Simulation summary

Compound	Case	Theory	Remark	Lower limit of log_10[R$_{uptake}$(Ru(0001))/R$_{uptake}$(ZnO)] at 150 °C	Lower limit of log_10[R$_{uptake}$(Ru(0001))/R$_{uptake}$(ZnO)] at 250 °C	Lower limit of log_10[R$_{uptake}$(Ru(0001))/R$_{uptake}$(ZnO)] at 350 °C	Maximum log10 ratio of uptake rates, Ru(0001) over ZnO, at 150 °C (upper bound)	Maximum log10 ratio of uptake rates, Ru(0001) over ZnO, at 250 °C (upper bound)	Maximum log10 ratio of uptake rates, Ru(0001) over ZnO, at 350 °C (upper bound)
bare Ru(0001) versus hydroxylated wurtzite ZnO(0001), with 5.6 bridging OH per nm²	initial uptake of RuO4 with no inhibitor, precursor at 10 Pa	transition-state theory on rev-vdW-DF2//r²SCAN+rVV10 (no better than guessing on published processes)	this method missed its lab check on sticking probabilities; first steps on ideal surfaces, not a film's selectivity; the limits are for a further step that takes 1 s or no time; this approach missed its lab check on selectivity; uptake on Ru(0001) may be too high; uptake on ZnO is rough	0.0	0.1	0.4	8.2	9.8	10.9